ScIr6SnB (space group #216), (110) surface
functional: r2SCAN
E_vac − EF: 4.62 eV

CuWO4 (space group #15)
functional: r2SCAN+U
theoretical Eg: 2.52 eV
experiment: CuWO4 (phase not stated): band gap 2.3 eV (approximate, n-type)

BiPuO4 (space group #166)
functional: HSE06
heat of formation: -2.10 eV/atom

ScTa6Ge (space group #63)
functional: r2SCAN
energy above the convex hull of competing phases: 40 meV per atom
cohesion energy: 7.17 eV/atom
Fermi-level density of states: 0.99 per eV per atom